[PBEsol] TiTaO4 (P-4m2, tetragonal), at a pressure of 4 GPa: lattice constant a = 3.443 Å, c = 4.990 Å, ρ = 8.219 g/cm³, mean nearest-neighbour distance = 1.975 Å, average distance from the Ti site to its 4 nearest neighbors = 1.984 Å
[PBE] RuRhCo2 (Cm, monoclinic), biaxially strained by +2% in the (010) plane: lattice constant a = 9.665 Å, lattice parameter b = 2.612 Å, c = 4.573 Å, ρ = 10.48 g/cm³, mean nearest-neighbour distance = 2.581 Å, shortest Co–X distance (X in the first shell) = 2.559 Å
[WC] Li2AgF3 (C2/m, monoclinic): relative total energy (P-3m1 phase taken as zero) = 66.98 meV per atom
[PBE] CaAl2Si2O8 (P-3c1, trigonal): formation energy from the elements = -3.01 eV atom⁻¹ [measured: CaAl2Si2O8 (anorthite, P-1): formation enthalpy -1012.5 kcal/mol (298 K)]
[r2SCAN] CdZn6Se3Te4 (R3m, rhombohedral), +3% equibiaxial strain in (0001), other strain components zero: calculated smallest direct gap = 0.589 eV
[LDA] CdMnS2 (C2/m, monoclinic), biaxially strained by +2% in the (001) plane: highest spin magnetic moment among all atomic sites = 4.562 Bohr magnetons
[PBE] Ta5N6 (P63/mcm), +1% uniaxial strain along [11-20]: average lateral strain = -0.248 %
[SevenNet-0 (machine-learned potential)] Co10Pd5Ni (Pm), +1% uniaxial strain along [001]: V/N = 12.5 Å^3/atom
[PBE+D3(BJ)] TiZr3Se4Te4 (P3m1, trigonal): density of states within about 0.4 eV of the Fermi energy = 0.321 states/eV per atom
[PBE] HfTaTi2O8 (P-4m2, tetragonal): V/N = 10.6 Å^3/atom
[PBE+D3(BJ)] WHfS4 (R3m, rhombohedral), using the WMoS4 cell parameters: mean nearest-neighbour distance = 2.435 Å, average distance from the Hf site to its 6 nearest neighbors = 2.468 Å
[PBE] Ag3Cu3Sn2 (Pm, monoclinic), [001] axis strained uniaxially by +2%: maximum first-shell bond length around silver = 3.137 Å, average lateral strain = -0.727 %